gaseous WOF4(OMe2)⁻, doublet, anion of: (dimethyl ether)tetrafluorooxotungsten by ωB97X-D3(BJ) → min. W-O distance (centre to ligand) 1.692 angstrom, max. central atom-ligand distance d(W-O) 2.500 angstrom, r(W-F) (center to ligand) 1.952 angstrom, smallest fluorine–tungsten–fluorine angle 86 °, widest F–W–F angle 152 °, smallest F–W–O bond angle 75 °
gaseous WO2(OMe)2 by PBE0-D3(BJ) → shortest center-to-ligand W-O distance 1.704 angstrom, longest W-O bond length, centre to ligand 1.855 angstrom, IAO charge on the central W 1.93 e, QTAIM atomic charge q(W) at the central atom 2.95 e
gaseous WO(OH)2⁺, doublet, cation of: dihydroxooxotungsten by ωB97X-D3(BJ) → min. W-O distance (centre to ligand) 1.661 angstrom, max. central atom-ligand distance d(W-O) 1.812 angstrom, smallest oxygen–tungsten–oxygen angle 115 °, widest O–W–O angle 123 °
gaseous WOF4(thf), thf: tetrahydrofuran by PBE0-D3(BJ) → shortest center-to-ligand W-O distance 1.673 angstrom, longest W-O bond length, centre to ligand 2.311 angstrom, d(W-F), centre to ligand 1.860 angstrom, IAO charge on the central W 2.25 e, QTAIM atomic charge q(W) at the central atom 3.32 e